Pu (Fddd), (110) surface, 10.3 Å film
functional: PBEsol+SOC
work function: 3.63 eV

ZrIn3, (100) film, about 11 Å thick, with Mg for the outermost In
functional: DFT (r2SCAN)
work function: 3.89 eV

orthorhombic LaRhSn2 intermetallic (Cmcm), (100) facet, slab thickness = 9.0 Å
functional: HSE12s
work function: 3.79 eV

tetragonal Ti5RuFe4 intermetallic (P4/mmm), (110) facet, slab thickness = 4.2 Å
functional: DFT (r2SCAN)
work function: 4.34 eV